PBEsol run on VCuSn2 (space group P4/mmm) (remark: not the ground state; doubtful) finished: volume = 17.3 Å³ per atom
r²SCAN run on In3GaSb4 (space group I212121) finished: volume = 33.5 Å³ per atom
PBEsol run on PbCd2SnS4 (space group Pmmm) finished: volume = 22.1 Å³ per atom
r²SCAN run on Mn5FeCo4 (space group P4/mmm) (remark: doubtful) finished: volume = 11.6 Å³ per atom
r²SCAN run on Ba4Mg4AlGa3 (space group I4mm), +0.75% uniaxial strain along [110] finished: volume = 31.0 Å³ per atom
r²SCAN run on YSc4N5 (space group R-3m), -1% uniaxial strain along [1-100] finished: volume = 12.0 Å³ per atom
MS-PBEl run on HfPd2In (space group P4/mmm), -0.75% uniaxial strain along [100] finished: volume = 17.9 Å³ per atom
r²SCAN run on Ti4Co2AgIn4 (space group P2/m) finished: volume = 17.6 Å³ per atom
PET-OMAD-S (machine-learned potential) run on Nb7Co6 μ phase, pressure: 16 GPa finished: volume = 12.9 Å³ per atom
optB86b-vdW run on ZnNbF6 (space group Fm-3m), -1.5% biaxial strain parallel to (001) finished: volume = 15.8 Å³ per atom
r²SCAN+SOC run on Sc2IrCu (space group Fm-3m) finished: volume = 16.7 Å³ per atom
MACE-MPA-0 (machine-learned potential) run on Ca3NiO4 (space group R-3c) finished: volume = 13.4 Å³ per atom
PBEsol run on Ag5Cu3 (space group Amm2) finished: volume = 14.7 Å³ per atom
PBEsol run on Hg5S2Te3 (space group I-4m2) finished: volume = 30.8 Å³ per atom
r²SCAN run on Cr4AgZnS8 (space group F-43m) finished: volume = 18.3 Å³ per atom
LDA run on Sc2FeAlC (space group P4/mmm) finished: volume = 14.3 Å³ per atom